1. B4SbP3 (P-43m), +3% biaxial strain in the (110) plane, other dimensions held: HSE06@PBE calculated energy gap 1.39 eV
2. Ge<sub>3</sub>Si<sub>2</sub>C (P3m1): SCAN calculated energy gap 0.00 eV
3. rorisite (CaFCl), P = 10 GPa: GW (G0W0@PBE) calculated energy gap 8.60 eV
4. InGaO<sub>3</sub> II, with the lattice vectors of LuGaO<sub>3</sub>: DFT-PBEsol calculated energy gap 1.37 eV; vs experiment: unstrained InGaO3 (β-Ga2O3 type, C2/m): band gap = 3.3 eV (approximate)
5. cuprite (Cu<sub>2</sub>O): GW (G0W0@PBE) calculated energy gap 1.01 eV; vs experiment: band gap = 2.1 eV (cuprite)
6. orthorhombic ZnSiN<sub>2</sub>, P = 5 GPa: DFT-PBE calculated energy gap 3.60 eV
7. Ca2TiPbO6 (Fm-3m): r2SCAN0 calculated energy gap 4.48 eV
8. SnMoO<sub>5</sub> (Pm): HSE06@PBE calculated energy gap 2.31 eV
9. B3 ZnO: r2SCANh calculated energy gap 2.03 eV; vs experiment: band gap = 3.27 eV (zinc blende)
10. Zn<sub>2</sub>Hg<sub>3</sub>SeTe<sub>4</sub> (Imm2): revPBE calculated energy gap 0.00 eV
11. MoS<sub>2</sub>, free-standing 2D crystal, in-plane ε<sub>xx</sub> = ε<sub>yy</sub> = -0.8%: DFT-HSE06 calculated energy gap 2.43 eV
12. Rb2AuInI6 (Fm-3m): WC calculated energy gap 0.00 eV